Compound  Space group  Method  Compression modulus [GPa]
CuNi2InSb  P3m1  PET-OMat-S (machine-learned potential)  111
Al3PAs2  P3m1  GFN1-xTB (tight binding)  68
In2GaAl2Sb5  I-4m2  PET-MAD-S 1.6 (machine-learned potential)  46
LiAlI4  I-4  PET-OMat-S (machine-learned potential)  4
K2AuBrCl3  Amm2  MACE-MPA-0 (machine-learned potential)  12
WNi3Mg2  P4/mmm  GGA-PBEsol  135
Mg2LiNi  P4/mmm  GGA-PBEsol  57
ReNi5  P-62m  HSE  259
CaAuZn3  I4mm  GGA-PBEsol  71
Ti2NAs  R3m  GGA-PBEsol  195
Sn3Ge2Si  Imm2  GFN1-xTB (tight binding)  68
La2AsSe  P4/mmm  N12  70
Nb2MoAl9  Fmmm  PET-OMat-S (machine-learned potential)  130
Ti3MoCN3  R3m  GGA-PBEsol  306
Mg2HfZrPt4  P4/mmm  PET-MAD-S 1.6 (machine-learned potential)  143
BaZnInSn  R3m  GGA-PBEsol  39
YIrGa5  P4/mmm  MACE-MPA-0 (machine-learned potential)  85
LaAu2Ag2  I4/mmm  GGA-PBEsol  100
ScPdP  P-62m  GGA-PBEsol  152
CuSnAsTe  R3m  GGA-PBEsol  58
ordered Mg0.2Cd0.8Se  I-4  GGA-PBEsol  51
Sc6Ga2O  Fm-3m  MACE-MPA-0 (machine-learned potential)  78
Y3AsBi2  P-3m1  GGA-PBEsol  67
YSc2S3  P-3m1  HSE  106